At the DFT (PBEsol) level, germanium replacing indium (Ge_In) (site 3 of 3) in PtHgIn [P3m1] (1 out of 12) shows a lattice constant a of 4.517 Å, a lattice constant c of 10.88 Å, a mean distance from the doped site to its 4 nearest neighbours of 2.575 Å and a change in volume per atom of -0.814 %. According to DFT (PBEsol), a nanosheet of VOCl (vanadium oxymonochloride) has a lattice constant a of 3.274 Å, a lattice constant b of 3.831 Å and a height between the outermost atoms of 4.958 Å. According to DFT (PBEsol), zinc replacing nickel (Zn_Ni) in IrCo2NiAl4 [P4/mmm] (1 out of 4) has a lattice constant a of 2.902 Å, a lattice constant c of 11.51 Å, a mean distance from the doped site to its 14 nearest neighbours of 2.693 Å and a change in volume per atom of 1.278 %. At the DFT (PBEsol) level, ordered Zr0.5Ti0.5H [Pmmm] shows a lattice constant a of 3.025 Å, a lattice constant b of 3.104 Å and a lattice constant c of 4.771 Å. At the DFT-LDA level, arsenic replacing tellurium (As_Te) (next to 4 Cd) in Cd3HgSe2Te2 [Pmm2] (25% As doping, -1% biaxial strain in the (001) plane ({001} in the parent tetragonal cell)) shows a lattice constant a of 4.380 Å, a lattice constant b of 4.383 Å, a lattice constant c of 12.31 Å, a mean distance from the doped site to its 4 nearest neighbours of 2.560 Å and a change in volume per atom of -1.995 %. At the DFT-LDA level, YAgSe2 [P3m1] shows a lattice constant a of 4.138 Å, a lattice constant c of 6.602 Å, a density of 6.016 g/cm³, a mean distance to the nearest neighbour of 2.614 Å and a shortest distance between two atoms of 2.535 Å. Measurements on YAgSe2 (orthorhombic, AgErSe2 type, P212121) find a density of 5.79 g/cm³ (X-ray density). At the DFT (r2SCAN) level, AgIO3 (silver(I) iodate) [P63] shows a lattice constant a of 5.913 Å and a lattice constant c of 5.579 Å. According to DFT (r2SCAN), boron replacing silicon (B_Si) in Mg2SnSiO6 [R3] (1 out of 4) has a lattice constant a of 5.000 Å, a lattice constant c of 13.96 Å, a mean distance from the doped site to its 6 nearest neighbours of 2.184 Å and a change in volume per atom of 1.297 %. According to DFT (PBE), ordered Ga1.5Al0.5O3 [Cm] has a lattice constant a of 12.31 Å, a lattice constant b of 3.040 Å, a lattice constant c of 5.838 Å and a β of the conventional cell of 104.0 °. At the DFT (PBEsol) level, lead replacing tin (Pb_Sn) in Mn3Sn [P63/mmc] (dopant: Pb, 16.7%) shows a lattice constant a of 5.388 Å, a lattice constant c of 4.253 Å, a mean distance from the doped site to its 12 nearest neighbours of 2.736 Å and a change in volume per atom of 0.869 %. At the DFT (PBEsol) level, Zn substituting for Al in BAlP2 [P-4m2] (1 in 8) shows a lattice constant a of 3.443 Å, a lattice constant c of 5.243 Å, a mean distance from the doped site to its 4 nearest neighbours of 2.293 Å and a change in volume per atom of -0.884 %. According to DFT (PBE), Ni2GaAs [Pmn21] has a lattice constant a of 3.473 Å, a lattice constant b of 5.445 Å, a lattice constant c of 5.845 Å, a density of 7.872 g/cm³, a mean distance to the nearest neighbour of 2.366 Å and a shortest distance between two atoms of 2.330 Å.